Calculated properties

1. acid dissociation [Ta(C2O4)(OH)4]⁻ ⇌ [TaO(C2O4)(OH)3]²⁻ + H⁺ in aqueous solution, ligand, in any protonation state: oxalate: ωB97M-V/SMD//B3LYP-D4 with no outer waters and a literature proton hydration energy (remark: this method missed its lab check; the method's mean absolute error on like measurements is 4.1 log units) pK_a at 25 °C 5.9, ΔrG° at 25 °C 33.8 kJ mol⁻¹
2. unterminated amorphous Al2O3, one impact of a neutral 50 eV Ar atom, incident along the normal, aimed at a point 0.1 Å from the highest Al atom, on a line that passes 0.10 Å from Al 0.5 Å below the top and 1.69 Å from O at the top, slab at 0 K, at the moment of the greatest force on the projectile: r2SCAN molecular dynamics (remark: one trajectory, not a mean; a learned potential made the glass) F_projectile 93.8 eV/Å, d(projectile–nearest Al) 1.33 Å, projectile depth coordinate measured from the host's highest atom (positive into the solid) -0.65 Å, projectile kinetic energy 13.12 eV
3. single H substituting for one O in amorphous In–Si oxide of composition In:Si = 14:1, average over 3 sites with 3 In around the site: hybrid DFT (HSE06) (remark: a learned potential made the glass; not checked against measurements; in r2SCAN it would probably ionise first at some sites) min. single-hop energy barrier for hydroxyl formation from H bound to metal, charge state +1 1.02 eV, smallest activation energy for an elementary H jump between metal cations, charge state +1 1.51 eV
4. germanium, Mo_Ge, at the measured lattice, charge 0, spin 1, about Td symmetry, nucleus: Mo with 4 Ge at 2.48 to 2.49 Å, part of the defect and with the most spin: r2SCAN on HSE06 geometries net unpaired spin inside the atomic Voronoi polyhedron 1.860 electrons